compound; space group; system; functional; remark; result
LiSnS₂(101̄0) surface; R3̄m; slab thickness = 6.5 Å; HSE; -; density of states within about 0.2 eV of the Fermi energy 0.147 states/eV per atom
Ti3MoC3N; R3m; (11-20) surface, 6.0 Å film; GGA-PBEsol; -; density of states within about 0.2 eV of the Fermi energy 0.524 states/eV per atom
Mg₃RuRh₂Sn₃(101̄0) surface; P6̄2m; slab thickness = 13.0 Å; rMS-RPBEl; -; density of states within about 0.2 eV of the Fermi energy 0.534 states/eV per atom
LaNiGe₂(0 0 1) surface; Pnma; slab thickness = 5.2 Å; HSE; doubtful; density of states within about 0.2 eV of the Fermi energy 0.311 states/eV per atom
Nb₄W₅(1 0 0) surface; I4/mmm; slab thickness = 4.8 Å; HISS; -; density of states within about 0.2 eV of the Fermi energy 0.976 states/eV per atom
L12 CrPt3; Pm-3m; (111) surface, 4.5 Å film; GGA-PBEsol; -; "density of states within about 0.2 eV of the Fermi energy 1.585 states/eV per atom; spin polarisation near the Fermi level 34.00 %; max. atomic spin moment ms 2.754 Bohr magnetons"
Ti5NbCo6; Immm; (010) surface, 9.7 Å film; r²SCAN; -; density of states within about 0.2 eV of the Fermi energy 0.818 states/eV per atom
PdAuSb₂; P3̄m1; -; MS-B86bl; -; "density of states within about 0.2 eV of the Fermi energy 0.412 states/eV per atom; average Fermi velocity 7.637 10⁵ m/s"
AgCuAu₂Sn₂(0 0 1) surface; Immm; slab thickness = 20.3 Å; GGA-PBEsol; doubtful; density of states within about 0.2 eV of the Fermi energy 0.410 states/eV per atom
La₃AuGa₃Ge₂(101̄0) surface; P6̄2m; slab thickness = 6.3 Å; vdW-DF2; -; density of states within about 0.2 eV of the Fermi energy 0.407 states/eV per atom
Sc2C; P-3m1; -; WC; -; "density of states within about 0.2 eV of the Fermi energy 0.923 states/eV per atom; average Fermi velocity 2.076 10⁵ m/s"
Si₂CGe; Cm; -; vdW-DF3-opt2; -; density of states within about 0.2 eV of the Fermi energy 0.094 states/eV per atom
YScAgCu; F-43m; (110) surface, 9.7 Å film; rev-vdW-DF2; -; density of states within about 0.2 eV of the Fermi energy 0.967 states/eV per atom
Hf₅MnRh₄(1 0 1) surface; P4/mmm; slab thickness = 9.4 Å; r²SCAN; doubtful; density of states within about 0.2 eV of the Fermi energy 0.847 states/eV per atom
IrAl3; Cmcm; (010) surface, 9.5 Å film; HSE; -; density of states within about 0.2 eV of the Fermi energy 0.264 states/eV per atom
MgLaCu₂; -; (101̄0)-oriented film, slab thickness of about 8 Å; r²SCAN; -; density of states within about 0.2 eV of the Fermi energy 0.685 states/eV per atom
Nb2Ru; -; (001) film, about 10 Å thick; WC; -; density of states within about 0.2 eV of the Fermi energy 1.510 states/eV per atom
Hf4ZnAlN2; P-6m2; (11-20) surface, 8.0 Å film; r²SCAN; -; density of states within about 0.2 eV of the Fermi energy 0.535 states/eV per atom
Ti₂PdCu₂(1 1 0) surface; P4/nmm; slab thickness = 9.0 Å; GGA-PBEsol; -; density of states within about 0.2 eV of the Fermi energy 0.691 states/eV per atom
SrAu₂AgZn₂(101̄0) surface; P3̄m1; slab thickness = 11.6 Å; MS-B86bl; doubtful; density of states within about 0.2 eV of the Fermi energy 0.386 states/eV per atom
Cr2Hf2C3; C2/m; -; HSE; -; density of states within about 0.2 eV of the Fermi energy 0.430 states/eV per atom
Nb2Rh; I4/mcm; (101) surface, 8.0 Å film; GGA-PBEsol; -; density of states within about 0.2 eV of the Fermi energy 1.211 states/eV per atom
V2WSi6; C222; (001) surface, 19.1 Å film; r2SCAN+rVV10; -; density of states within about 0.2 eV of the Fermi energy 0.609 states/eV per atom
HfPdNiAl(112̄0) surface; P6₃mc; slab thickness = 10.4 Å; r²SCAN; -; density of states within about 0.2 eV of the Fermi energy 0.601 states/eV per atom
NbIr(0 0 1) surface; P2₁/m; slab thickness = 19.5 Å; HSE; -; density of states within about 0.2 eV of the Fermi energy 0.549 states/eV per atom
AgZnTe₂; -; (110)-oriented film, thickness ~9 Å, S replacing the outermost Te atoms; GGA-PBEsol; doubtful: the cells may differ in a second way, such as a distortion that only some of them made, so their differences needn't come from the stated change; density of states within about 0.2 eV of the Fermi energy 0.573 states/eV per atom
Rh₂In₅(0 0 1) surface; C2/m; slab thickness = 14.3 Å; GGA-PBEsol; -; density of states within about 0.2 eV of the Fermi energy 0.468 states/eV per atom
Y₃CTe(1 1 0) surface; Cmcm; slab thickness = 14.6 Å; DFT-LDA; -; density of states within about 0.2 eV of the Fermi energy 0.864 states/eV per atom
Sc₅Sb₄Te(0 0 1) surface; I4/m; slab thickness = 5.8 Å; r²SCAN; -; density of states within about 0.2 eV of the Fermi energy 0.440 states/eV per atom
Pd₄Te(1 1 0) surface; P4̄2₁c; slab thickness = 15.2 Å; r2SCAN+SOC; -; density of states within about 0.2 eV of the Fermi energy 0.731 states/eV per atom
Ta₃Al₂; P4/mbm; -; GGA-PBEsol; -; density of states within about 0.2 eV of the Fermi energy 0.312 states/eV per atom
Ni2SnAs; Pmmn; (001) surface, 13.0 Å film; r²SCAN; -; density of states within about 0.2 eV of the Fermi energy 0.569 states/eV per atom